At the r²SCAN level, In$_{2}$ZnRbP$_{3}$ (#40) shows a mass density of 4.32 g/cm^3, a decomposition energy ΔE$_{d}$ (compound minus competing phases) of 27 meV/atom and a cohesive energy of the solid of 2.88 eV per atom.